Within HSE06 on r2SCAN geometries, an O atom (bonded to 2 In and 2 Zn; 3.30 Å from the defect) at an O vacancy holding one H (charge +1; as H on metal; the missing O was bonded to 1 In and 3 Zn; nearest metals Zn at 1.9 Å, Zn at 2.0 Å, Zn at 2.1 Å, Zn at 2.7 Å and In at 3.0 Å) in amorphous In-Zn-O with In:Zn = 1:1 (remark: such values missed their lab check; a learned potential made the glass; includes a lasting rearrangement of the glass) is found to have a C_Q(¹⁷O) of 2.57 MHz.